Q: What does r2SCAN+rVV10 give for monoclinic Mn1 Np1 Se3 Tl1 in P2$_{1}$/m, #11?
A: The average volume of thallium atoms by Bader partitioning is 31.2 Å³, the average volume of manganese atoms by Bader partitioning is 13.9 Å³, the average volume of neptunium atoms by Bader partitioning is 21.9 Å³ and the average volume of selenium atoms by Bader partitioning is 34.5 Å³.